Simulation summary

crystal, symmetry, system, method, result
PbCd4Se5, Imm2, sheared by +1.8% between the [100] and [010] axes, PBEsol, strain energy 0.194 meV atom⁻¹; shear stress τ 0.115 GPa
CaCuAl4Ge2, R-3m, -, r2SCAN+rVV10+SOC, density of electronic states g(E) within roughly 0.2 eV on either side of the Fermi level 0.192 states/eV per atom